Simulation summary

r2SCAN meta-GGA predicts that Ni₃Pt (I4/mmm) (moments aligned ferromagnetically) has a cell length a of 3.629 Å, a unit-cell edge length c of 7.216 Å, a volumetric mass density of 12.97 g/cm3 and a mean nearest-neighbour distance of 2.559 Å. B3LYP predicts that SrPb2SnTe3S (Pm) has a theoretical min. direct gap of 1.778 eV.